Calculated properties

According to DFT (LDA), PdTiSi2 (P2_1/m, monoclinic) has an electronic density of states near the Fermi level (within about 0.2 eV) of 0.337 states/eV per atom.

According to GFN1-xTB (tight binding), ordered Ga0.6Al0.4P0.8As0.2 (Cm, monoclinic) (ε_[001] = +2%, uniaxial) has a volume per atom of 22.4 Å³ per atom.